First-principles data

Q: What does r²SCAN+rVV10 + SOC give for S vacancy filled by NH3 in a freestanding 2H-MoS2 monolayer (remark: such values missed their lab check)?
A: The transition level above valence band (+2/+1) is -0.69 eV, the transition level below conduction band (+2/+1) is 2.42 eV and the transition level relative to the vacuum level (+2/+1) is -6.81 eV.

Task: estimate the DD-r²SCAN result for a Re atom occupying a Si lattice site in alpha-quartz O2Si in P3221, no. 154 (M_tot = 4 μ_B at q = -1, M_tot = 3 μ_B at q = -2, metastable state at q = -1).
Answer: transition level above valence band (-1/-2) 8.31 eV and transition level below conduction band (-1/-2) 2.27 eV

Q: What does DFT (r2SCAN) give for Zn on Si's site in zinc-blende SiGe in F-43m (an ordered alloy, in its lowest form at each charge) (remark: not checked against measurements)?
A: The transition level above valence band (-1/-2) is 0.26 eV, the pressure coefficient of the transition level's height above the valence band (-1/-2) is 1 meV/GPa and the pressure coefficient of the transition level's depth below the conduction band (-1/-2) is -19 meV/GPa.

Task: estimate the DD-r²SCAN result for the O–O complex (O(i)–O(i)) in c-In2O3 (lowest-energy configuration for each charge state) (remark: the pair may not be bound; not checked against measurements).
Answer: transition level above valence band (+2/+1) 0.94 eV, pressure coefficient of the transition level's height above the valence band (+2/+1) 0 meV/GPa and pressure coefficient of the transition level's depth below the conduction band (+2/+1) 36 meV/GPa

Task: estimate the r²SCAN+rVV10 on r²SCAN geometries result for an added Ru atom in a-SiOCN (11% H) (average of the lowest-energy sites of the cells) (remark: not checked against measurements; the glass is a bond-switching model; inside a band).
Answer: transition level above valence band (+3/+2) -0.78 eV

Q: What does hybrid DFT (HSE06) give for amorphous gallium zinc oxide (1:1 Ga:Zn) with one O replaced by N (site: O, original bond lengths: O–Ga 1.92 and 1.96 Å, O–Zn 2.00 and 2.21 Å) (remark: a learned potential made the glass; not checked against measurements, and a related check on crystals missed; one site in one model)?
A: The transition level above valence band (+1/-1) is 1.07 eV.

Task: estimate the DD-r²SCAN result for Be on C's site in 4H-SiC in P63mc (on the quasi-cubic site of C, net spin 1 μB at charge +3 and 0 μB at charge +2) (remark: it has rearranged away from the named sites).
Answer: transition level above valence band (+3/+2) 0.99 eV and transition level below conduction band (+3/+2) 2.51 eV

Q: What does HSE06 + a hydrogenic model with r²SCAN's band mass give for a Ta atom occupying a Ti lattice site in tausonite (O3SrTi) (remark: spin-orbit coupling matters here, and is left out; less sure for a partly filled d or f shell; the host's gap is unsure; this method missed its lab check)?
A: The transition level above valence band (+1/0) is 3.33 eV and the transition level below conduction band (+1/0) is 0.00 eV.

Q: What does r²SCAN+rVV10 give for Na substituting for W in free-standing monolayer 2H-WSe2 (remark: such values missed their lab check)?
A: The transition level above valence band (+1/0) is 0.02 eV, the transition level below conduction band (+1/0) is 1.68 eV, the transition level relative to the vacuum level (+1/0) is -5.32 eV, the transition level above valence band (0/-1) is 0.84 eV, the transition level below conduction band (0/-1) is 0.86 eV and the transition level relative to the vacuum level (0/-1) is -4.51 eV.

Task: estimate the r²SCAN+rVV10 with HSE06 band edges result for a W atom occupying a B lattice site in h-BN in P63/mmc, no. 194 (remark: spin-orbit coupling matters here, and is left out; less sure for a partly filled d or f shell; an unsure finite-size correction; the host's gap may be too narrow).
Answer: transition level above valence band (+2/+1) 1.04 eV and transition level below conduction band (+2/+1) 4.48 eV

Q: What does DD-r²SCAN give for C on O's site in β-Ga2O3 in C2/m (on the O site with 3 Ga neighbours at a mean 1.87 Å, net spin 1 μB at charge +5 and 0 μB at charge +4) (remark: it has rearranged away from the named sites; the same atoms are lower as another defect; an unsure charge correction)?
A: The transition level above valence band (+5/+4) is 1.37 eV and the transition level below conduction band (+5/+4) is 4.18 eV.

Task: estimate the DD-RSH-CAM result for an interstitial P atom in tetragonal perovskite BaO3Ti (remark: the perfect host is probably unstable at 0 K; a lower state may be missing; this method missed its lab check).
Answer: transition level above valence band (+3/-1) 3.95 eV and transition level below conduction band (+3/-1) 0.41 eV

Q: What does DFT (r2SCAN) give for an added In atom in a-SiOCN (11% H) (average of the lowest-energy sites of the cells) (remark: not checked against measurements; the glass is a bond-switching model; charge or spin leaves the guest in some cells; inside a band)?
A: The transition level above valence band (+3/+2) is -0.93 eV and the transition level above valence band (+2/+1) is -0.49 eV.

Task: estimate the r²SCAN+rVV10 result for the S_W defect in freestanding single-layer 2H-WS2 at +2% biaxial strain (remark: such values missed their lab check).
Answer: transition level above valence band (+1/0) -0.19 eV, transition level below conduction band (+1/0) 1.66 eV, transition level relative to the vacuum level (+1/0) -6.00 eV, transition level above valence band (0/-1) 1.31 eV, transition level below conduction band (0/-1) 0.16 eV and transition level relative to the vacuum level (0/-1) -4.51 eV

Q: What does hybrid DFT (HSE06) give for a substitutional nitrogen impurity (N_O) in amorphous InGaZnO4 (O site, original bond lengths Ga–O 1.85 Å, Zn–O 2.05 Å, In–O 2.16 and 2.55 Å) (remark: a learned potential made the glass; not checked against measurements, and a related check on crystals missed; one site in one model)?
A: The transition level above valence band (+1/-1) is 1.55 eV.

Task: estimate the hybrid DFT (HSE06) result for the H–N complex (H(i)–N(As)) in AsGa (lowest-energy configuration for each charge state).
Answer: transition level above valence band (+1/0) 1.01 eV, pressure coefficient of the transition level's height above the valence band (+1/0) -14 meV/GPa and pressure coefficient of the transition level's depth below the conduction band (+1/0) 132 meV/GPa

Task: estimate the hybrid DFT (HSE06) result for the vacancy–Mg complex (Vac(Al)–Mg(Al)) in AlN (lowest-energy configuration for each charge state) (remark: the spin is unsure; the pair may not be bound; its two charges lie on unlike sites or axes; not checked against measurements).
Answer: transition level above valence band (-1/-2) 2.31 eV, pressure coefficient of the transition level's height above the valence band (-1/-2) 4 meV/GPa and pressure coefficient of the transition level's depth below the conduction band (-1/-2) 39 meV/GPa

Q: What does rev-vdW-DF2 give for Mo on the S sublattice in 2D Janus MoSSe (2H, free-standing monolayer) (remark: such values missed their lab check)?
A: The transition level above valence band (+1/0) is 0.45 eV, the transition level below conduction band (+1/0) is 1.17 eV, the transition level relative to the vacuum level (+1/0) is -5.42 eV, the transition level above valence band (0/-1) is 1.43 eV, the transition level below conduction band (0/-1) is 0.18 eV and the transition level relative to the vacuum level (0/-1) is -4.43 eV.

Q: What does DFT (r2SCAN) give for the N–N complex (N(i)–N(i)) in GaN (lowest-energy configuration for each charge state) (remark: not checked against measurements)?
A: The transition level above valence band (+1/0) is 1.59 eV, the pressure coefficient of the transition level's height above the valence band (+1/0) is -3 meV/GPa and the pressure coefficient of the transition level's depth below the conduction band (+1/0) is 38 meV/GPa.

Q: What does r²SCAN+rVV10 give for free-standing 1T-ZrS2 monolayer with P at the S site (remark: such values missed their lab check)?
A: The transition level above valence band (+2/+1) is 0.13 eV, the transition level below conduction band (+2/+1) is 1.41 eV, the transition level relative to the vacuum level (+2/+1) is -6.67 eV, the transition level above valence band (+1/-1) is 0.53 eV, the transition level below conduction band (+1/-1) is 1.00 eV and the transition level relative to the vacuum level (+1/-1) is -6.27 eV.

Task: estimate the r²SCAN+rVV10 + SOC result for Sb on Mo's site in free-standing monolayer 2H-MoSe2 (remark: such values missed their lab check).
Answer: transition level above valence band (-1/-2) 2.02 eV, transition level below conduction band (-1/-2) -0.56 eV and transition level relative to the vacuum level (-1/-2) -3.46 eV

Task: estimate the hybrid DFT (HSE06) result for a Si atom occupying an O lattice site in ordered Hf0.5Zr0.5O2 in P21, no. 4 (ordered alloy, lattice site 2a, coordination shell Zr ×2, Hf ×1, O ×1 at avg. 2.21 Å) (remark: the host's gap may be too narrow).
Answer: transition level above valence band (0/-2) 4.63 eV and transition level below conduction band (0/-2) 1.11 eV

Task: estimate the DD-r²SCAN result for a vacancy of Al in θ-Al2O3 in C2/m (in its lowest form at each charge) (remark: not checked against measurements).
Answer: transition level above valence band (-1/-2) 3.17 eV, pressure coefficient of the transition level's height above the valence band (-1/-2) 5 meV/GPa and pressure coefficient of the transition level's depth below the conduction band (-1/-2) 40 meV/GPa

Q: What does hybrid DFT (HSE06) give for Zr on Se's site in free-standing monolayer 1T-ZrSe2 (remark: a shallow level, mostly set by the cell's size; depends on the cell's size; the same atoms are lower as another defect; such values missed their lab check)?
A: The transition level above valence band (+1/0) is 1.04 eV, the transition level below conduction band (+1/0) is 0.16 eV and the transition level relative to the vacuum level (+1/0) is -5.13 eV.